Simulation summary

amine-functionalized monoclinic HfO2(001) bearing 3.8 bridging NH2 and 3.8 bridging OH groups per square nanometer, Hf atom (bonded to 4 Cl, and to O and N of the surface) of intact adsorbed HfCl4, at a coverage of 0.95/nm² by HSE06 ΔSCF on r²SCAN+rVV10 geometries (remark: not checked against measurements; the surface is metastable, as it has a lower form; less sure for a transition metal in a compound) -> Hf 4f7/2 XPS peak shift in binding energy, referenced to Hf with 4 bonded Cl neighbours in HfCl4 vapour -2.66 eV